| Formula | Space group | Case | Theory | Result |
|---|---|---|---|---|
| Hf3SnO8 | P-4m2 | - | SevenNet-0 (machine-learned potential) | mean atomic volume 11.5 Å3/atom |
| NiBa3Ge5O14 | P321 | - | PBE+U | maximum local spin moment 1.800 μB |
| B2 W0.5Mo0.5 | - | initial space group P4/mmm | DFT (PBEsol) | density of electronic states g(E) within roughly 0.2 eV on either side of the Fermi level 0.529 states/eV per atom; G_H 144.9 GPa; modulus of elasticity (Hill average) 374.8 GPa; C11 525.5 GPa; C12 191.4 GPa; C44 131.7 GPa |
| LiPSe2 | Cc | - | PET-OMAD-S+D3(BJ) (machine-learned potential) | incompressibility 37 GPa |